{"formula": "the gas-phase reaction Al(CH3CH(CH2)CH3)F2 → Al(CH3CH(CH2)CH3)F + F", "xc": "optB88-vdW//PBE0-D3(BJ)", "remark": "not checked against measurements", "molar reaction enthalpy at 298 K [kJ/mol]": 657.4}
{"formula": "HCHO(a) → CH2(a) + O(a) on the Si-terminated (111) face of NiSi2", "xc": "RPBE//rev-vdW-DF2", "remark": "not checked against measurements", "ΔE of reaction with adsorbates at infinite separation [eV]": 0.09}
{"formula": "methylated amorphous SiO2 (a model of SiOCH), with 2.8 Si-CH3 and 1.4 OH per nm²", "case": "reaction Ru(PhEt)(Et-chd) → Ru(PhEt)* + Et-chd (Ru(PhEt)(Et-chd) = (1-ethyl-1,4-cyclohexadiene)(ethylbenzene)ruthenium), 1.45 nm² cell", "xc": "rev-vdW-DF2//r2SCAN+rVV10", "remark": "r2SCAN+rVV10 missed its lab check on barriers; a lower path may exist; from a constrained structure, not a true saddle; one patch of a glass that a learned potential made; the slab may have a lower form", "activation barrier from the adsorbed state [eV]": 1.90, "transition-state energy relative to the separated reactants [eV]": 1.12}
{"formula": "amorphous InGaZnO4 surface at a coverage of 6.9 OH per nm²", "case": "surface O atom (bonded to H and Ga, and to Hf of the adsorbate; 0.9 Å below the adsorbate-free surface's top heavy atom) beside intact adsorbed Hf(NMe2)4, adsorbed at an areal density of 0.86/nm²", "xc": "r2SCAN+rVV10", "remark": "one small patch, and a learned potential made the glass; the surface is metastable, as it has a lower form", "r(O-H) [Å]": 0.96, "r(O-Ga) [Å]": 2.00, "bond length between surface O and adsorbate Hf [Å]": 2.16}
{"formula": "hafnium nitride HfN", "sg": "Fm-3m", "case": "substitutional silver on the nitrogen site", "xc": "optB86b-vdW on r2SCAN geometries", "remark": "not checked against measurements", "solution energy of Ag relative to bulk Ag and N2 [eV]": 8.69}
{"formula": "surface-hydroxylated (-111)-oriented monoclinic HfO2 carrying 2.3 terminally bound and 2.3 bridged OH per nm²", "case": "reaction Hf(NMe2)4 → Hf(NMe2)3* + NMe2* (with further changes of bonds; Hf(NMe2)4 = tetrakis(dimethylamido)hafnium), A = 1.31 nm² per cell", "xc": "ωB97M-V//r2SCAN+rVV10", "remark": "r2SCAN+rVV10 missed its lab check on barriers", "activation barrier from the adsorbed state [eV]": 0.81, "transition-state energy relative to the separated reactants [eV]": -2.53}
{"formula": "Li/V co-substituted wurtzite AlN with cation-site fractions of 8.33% Li and 8.33% V", "case": "stress-free, Al40Li4V4N48 SQS supercell, one configuration, monodomain", "xc": "HSE06", "remark": "not checked against measurements; only r2SCAN+rVV10 found the lowest electronic state", "33 component of the piezoelectric stress tensor e [C/m²]": 1.42, "31 component of the piezoelectric stress tensor e [C/m²]": -0.59, "15 component of the piezoelectric stress tensor e [C/m²]": -0.18, "clamped-film piezoelectric coefficient e31,f [C/m²]": -1.18}
{"formula": "gas-phase ion-pair formation e⁻ + SiMe2F(NHSiMe3) → SiMe2F⁻ + NHSiMe3⁺ (rearranged) + e⁻", "xc": "PBE0-D3(BJ)//ωB97X-D3(BJ)", "remark": "not checked against measurements", "thermochemical threshold at 0 K [eV]": 9.57}